When HfCaGeO5 in #15 ((001) plane strained biaxially by +3%) is calculated with DFT-PBEsol, the ε_s is 19.8.
We ran DFT-PBEsol on Al2InP2As in #119 and found that its ε_s is 11.9.
When ScKSe2 in #164 is calculated with DFT-PBEsol, the ε_s is 15.5.
We ran DFT (r2SCAN) on ordered LiCl0.5Br0.5 in #115 (at 2 GPa) and found that its ε_s is 4.2.
We ran DFT (r2SCAN) on ordered BeCd0.5Zn0.5Se2 in #38 and found that its ε_s is 9.1.
When HgMoO4 (mercury(II) molybdate) in #15 is calculated with DFT (r2SCAN), the ε_s is 11.6.
We ran DFT-PBEsol on As2O2S in #15 and found that its ε_s is 16.8.
We ran DFT (r2SCAN) on ZnNaSeH in #166 ((11-20) plane strained biaxially by -1.5%) and found that its ε_s is 9.3.
When ordered Mg0.4Cd0.2Zn0.4O in #160 is calculated with DFT-PBEsol (remark: doubtful), the ε_s is 9.2.
When Sn2OFBr in #67 (strained +1.8% in shear between [010] and [001]) is calculated with DFT-PBEsol, the ε_s is 53.8.
When ordered Ba0.75Sr0.25O2 in #44 is calculated with DFT-PBEsol, the ε_s is 8.1.
We ran DFT (r2SCAN) on PbMgF6 in #225 and found that its ε_s is 5.4.
We ran DFT (r2SCAN) on Ca2CdZnSe4 in Amm2 and found that its ε_s is 8.2.
When LaCsS2O8 in #164 is calculated with DFT-PBEsol, the ε_s is 7.9.
We ran DFT (r2SCAN) on SrBa2O3 in #71 (+1.5% uniaxial strain parallel to [010]) and found that its ε_s is 72.4.
We ran DFT (r2SCAN) on Sr2MgMoO6 (strontium magnesium molybdate) in #225 and found that its ε_s is 30.3.